According to r²SCAN+rVV10, w-Al0.75Sc0.25N:Lu with Lu at 8.33% of cation sites (no applied stress, one quasirandom Al32Sc12Lu4N48 supercell, lowest-energy route found for polarity inversion of 48 f.u., path unconstrained) (remark: not checked against measurements) has a switching barrier of 67.0 meV per formula unit. At the r2SCAN level, Ti-doped polar orthorhombic Hf0.5Zr0.5O2 (Pca2₁) with Ti on 6.25% of cation sites (Hf15Zr15Ti2O64 SQS (one configuration), (001) film strained biaxially by -3%, collective polarization reversal, o-t-o path) (remark: not checked against measurements) shows a switching barrier of 74.8 meV per formula unit, an energy of the reversed state relative to the start, with the dopants left in place of 2.9 meV per formula unit and a spontaneous polarization (half the charge switched along c) of 63.5 μC/cm².